Compound & Symmetry & System & Functional & Remark & Result & observed \\
\hline
ordered Hf$_{0.5}$Zr$_{0.5}$V$_5$ & No. 12 & - & DFT-r2SCAN & - & volume 14.8 Å³/atom & - \\
V$_3$Mo$_5$ & No. 123 & at p = 12 GPa & DFT-r2SCAN & without LO-TO splitting & highest zone-center phonon frequency 330 cm-1 & - \\
Cd$_4$ZnSeTe$_4$ & No. 160 & - & DFT-HSE06 & - & lattice constant a 4.520 Å; lattice constant c 55.53 Å; density 5.601 g/cm³; mean distance to the nearest neighbour 2.733 Å & - \\
MgCd$_3$SeTe$_3$ & No. 156 & uniaxial strain ∥ [11$\bar{2}$0]: -0.75% & HSEsol & - & volume 32.1 Å³/atom & - \\
ZrSnS$_2$Se$_2$ & No. 8 & - & rVV10 & - & volume 25.4 Å³/atom & - \\
In$_4$GaAs$_4$Sb & No. 119 & (001) in-plane biaxial strain of +1.5%, no out-of-plane cell relaxation & DFT-r2SCAN & - & lowest optical phonon at the zone centre (negative if imaginary) 39.03 cm⁻¹ & - \\
K$_5$AgO$_2$S & No. 123 & cell parameters taken from K$_5$AuO$_2$S & DFT-HSE06 & - & calculated band gap 2.91 eV & - \\
K$_2$CaIBr$_3$ & No. 8 & - & DFT-PBEsol & - & transverse speed of sound in a polycrystal 1.616 km/s; elastic Debye temperature 165.2 K & - \\
ordered In$_{0.8}$Al$_{0.2}$N & No. 160 & - & DFT-PBEsol & - & formation energy -0.21 eV/atom & - \\
Cd$_5$PbS$_4$Se$_2$ & No. 156 & - & DFT-PBEsol & - & formation energy -0.55 eV/atom & - \\
ordered Hg$_{0.5}$Zn$_{0.5}$Te & No. 122 & at p = 4.5 GPa & HISS & - & volume 29.0 Å³/atom & - \\
Al$_2$B$_3$N$_5$ & No. 119 & (100) in-plane biaxial strain of +2%, no out-of-plane cell relaxation & PET-MAD-S 1.6 (machine-learned potential) & - & energy relative to the unstrained cell 13.88 meV/atom; mean in-plane stress, positive in tension 14.17 GPa & - \\
Y$_3$Pd$_2$Al & No. 123 & - & DFT-r2SCAN & - & resistivity times mean free path, ρλ (along c) 16.58 10⁻¹⁶ Ω m² & - \\
CsKRb$_2$Li$_4$Te$_4$ & No. 107 & - & DFT-r2SCAN & - & lattice constant a 7.010 Å; lattice constant c 16.04 Å; density 3.712 g/cm³; mean distance to the nearest neighbour 3.138 Å & - \\
TaMo$_3$CN & No. 44 & - & DFT-PBEsol & - & volume 12.2 Å³/atom & - \\
CaSnN2 & I-42d & - & DFT-r2SCAN & - & volume 15.8 Å³/atom & - \\
fluorite-type strontium chloride & No. 225 & uniaxial strain ∥ [110]: -0.8% & GW (G0W0 from r²SCAN) & - & calculated band gap 7.87 eV & unstrained SrCl2 (Fm-3m): band gap = 7.5 eV \\
Cd$_6$S$_2$Se$_3$Te & No. 156 & - & DFT-PBEsol & - & lowest optical phonon at the zone centre (negative if imaginary) 19.75 cm⁻¹; mean lattice thermal conductivity at 300 K 3.861 W/(m K); lattice thermal conductivity across the c axis at 300 K 4.195 W/(m K); mean lattice thermal conductivity at 300 K with a single isotope of each element 3.923 W/(m K) & - \\
Mg2Zn2S3Se & Pm & -1.6% uniaxial strain along [010] & DFT-PBEsol & - & energy relative to the unstrained cell 1.183 meV/atom; uniaxial stress, positive in tension -1.101 GPa & - \\
KRhF$_6$ & No. 148 & - & DFT-PBEsol & without LO-TO splitting & highest zone-center phonon frequency 638 cm-1 & - \\
Zn$_2$SiTe$_4$ & No. 121 & - & DFT-r2SCAN & - & volume 30.5 Å³/atom & - \\
Rb$_2$MgCdF$_6$ & No. 225 & - & DFT-r2SCAN & - & lattice constant a 8.448 Å; density 4.645 g/cm³; mean distance to the nearest neighbour 2.219 Å; shortest distance from F to its first shell of neighbours 1.998 Å; longest distance from F to its first shell of neighbours 2.226 Å & - \\
NbV$_2$Mo$_3$ & No. 12 & - & PET-OMAD-S (machine-learned potential) & - & bulk modulus 210 GPa & - \\
molybdenum diarsenide & No. 12 & at p = 10 GPa & vdW-DF2 & - & density of states within about 0.2 eV of the Fermi level 0.330 states/eV per atom & - \\
YAlGe & No. 187 & - & DFT-HSE06 & - & density of states within about 0.2 eV of the Fermi level 0.161 states/eV per atom; mean Fermi velocity 5.379 10⁵ m/s & - \\
PbCdSn$_2$Se$_4$ & No. 12 & +1.5% (010) biaxial strain & DFT-HSE06 & - & calculated band gap 0.71 eV & - \\
LaPdSb & No. 216 & - & PET-OMAD-S (machine-learned potential) & - & bulk modulus 86 GPa & - \\
Hf$_2$PdCu$_2$ & No. 139 & - & DFT-r2SCAN & - & volume 16.2 Å³/atom & - \\
Mg$_2$Pb$_3$ & No. 166 & - & EAM (force field) & doubtful: it relaxed to a cell whose proportions differ from the given one's by over 8% & volume 27.0 Å³/atom & - \\
AlSbO$_3$ & No. 160 & - & HLE17 & - & calculated band gap 3.88 eV & - \\
BaNi$_2$Cd & No. 166 & - & DFT-PBEsol & - & formation energy -0.04 eV/atom & - \\
WRh$_3$ & No. 221 & - & DFT (LDA) & without LO-TO splitting & highest zone-center phonon frequency 222 cm-1 & - \\